Calculated properties

Task: estimate the r2SCAN result for Lu3ThP4 (Pm-3m).
Answer: calculated E_g 0.0 eV

Q: What does r2SCAN+rVV10 give for the (101) surface plane of Zr-Hg compound ZrHg (#123)?
A: The work function is 4.3 eV.

Task: estimate the r2SCAN+rVV10 result for the lithium magnesium sulfide Li2MgS2 (#164).
Answer: theoretical density 2.14 g cm⁻³, decomposition energy (negative if stable) 26 meV atom⁻¹ and E_coh 3.80 eV atom⁻¹

Task: estimate the r2SCAN result for the (210) surface plane of Ba-Pt-Al compound BaPtAl (#198).
Answer: work function 3.0 eV

Q: What does r2SCAN give for the yttrium indium oxide Y3InO6 (#54) (without spin polarization)?
A: The theoretical density is 5.47 g cm⁻³ and the E_coh is 6.52 eV atom⁻¹.

Task: estimate the PBE result for Al–0.17% Y with a grain size of 80 nm and Σ5(310) grain boundaries.
Answer: E_seg -1.41 eV

Task: estimate the optB86b-vdW result for Sc2CI2 (#166).
Answer: net magnetic moment μ 0.0 μB/atom

Task: estimate the VASP (HSE06 single points, Freysoldt) result for four-coordinate F with Ge and Sr neighbors in ZrO2 (Δμ(O) = −1.2 eV) (remark: Fermi level 2 eV below the conduction edge).
Answer: formation energy of the defect 1.04 eV